Simulation summary

* CePtCd (P$\bar{6}$2m): r2SCAN plasma frequency 3.04 eV, RMS Fermi velocity 2.77 ×10⁵ m/s, figure of merit ρ$_{0λ}$ 17.1 ×10⁻¹⁶ Ω m², ħω_p,min 2.83 eV, maximum plasma energy ħω_p 3.42 eV, product of resistivity and electron mean free path along the most favourable axis 12.9 ×10⁻¹⁶ Ω m²
* HfCoCu (Cmcm): r2SCAN plasma frequency 4.07 eV, RMS Fermi velocity 3.41 ×10⁵ m/s, figure of merit ρ$_{0λ}$ 11.5 ×10⁻¹⁶ Ω m², ħω_p,min 3.60 eV, maximum plasma energy ħω_p 4.33 eV, product of resistivity and electron mean free path along the most favourable axis 9.36 ×10⁻¹⁶ Ω m²
* Mn$_{12}$Ge$_{4}$N$_{3}$ (P4/m): r2SCAN plasma frequency 1.90 eV, RMS Fermi velocity 1.81 ×10⁵ m/s, figure of merit ρ$_{0λ}$ 27.7 ×10⁻¹⁶ Ω m², ħω_p,min 1.58 eV, maximum plasma energy ħω_p 2.04 eV, product of resistivity and electron mean free path along the most favourable axis 25.0 ×10⁻¹⁶ Ω m²
* TaRu$_{3}$ (Imm2): r2SCAN plasma frequency 5.77 eV, RMS Fermi velocity 5.58 ×10⁵ m/s, figure of merit ρ$_{0λ}$ 8.71 ×10⁻¹⁶ Ω m², ħω_p,min 4.07 eV, maximum plasma energy ħω_p 7.14 eV, product of resistivity and electron mean free path along the most favourable axis 5.84 ×10⁻¹⁶ Ω m²
* NiIrBi6 (C2/m): r2SCAN+rVV10 plasma frequency 2.54 eV, RMS Fermi velocity 3.89 ×10⁵ m/s, figure of merit ρ$_{0λ}$ 32.3 ×10⁻¹⁶ Ω m², ħω_p,min 2.39 eV, maximum plasma energy ħω_p 2.63 eV, product of resistivity and electron mean free path along the most favourable axis 30.3 ×10⁻¹⁶ Ω m²
* Mg$_{4}$NiRh$_{3}$ (R$\bar{3}$m): r2SCAN plasma frequency 5.90 eV, RMS Fermi velocity 6.55 ×10⁵ m/s, figure of merit ρ$_{0λ}$ 9.65 ×10⁻¹⁶ Ω m²
* V$_{3}$Ni$_{2}$Ir$_{3}$ (Immm): r2SCAN plasma frequency 3.99 eV, RMS Fermi velocity 3.04 ×10⁵ m/s, figure of merit ρ$_{0λ}$ 11.1 ×10⁻¹⁶ Ω m², ħω_p,min 2.75 eV, maximum plasma energy ħω_p 4.54 eV, product of resistivity and electron mean free path along the most favourable axis 8.30 ×10⁻¹⁶ Ω m²
* Y$_{3}$SbS (Cmcm): r2SCAN+rVV10 plasma frequency 2.29 eV, RMS Fermi velocity 3.24 ×10⁵ m/s, figure of merit ρ$_{0λ}$ 32.5 ×10⁻¹⁶ Ω m², ħω_p,min 1.88 eV, maximum plasma energy ħω_p 2.86 eV, product of resistivity and electron mean free path along the most favourable axis 22.5 ×10⁻¹⁶ Ω m²